First-principles data

According to r2SCAN, Ba2IrPdO6 (Fm-3m) (on the lattice of Ba2IrNiO6) (remark: doubtful) has an average distance from the Pd site to its 6 nearest neighbors of 2.091 angstrom.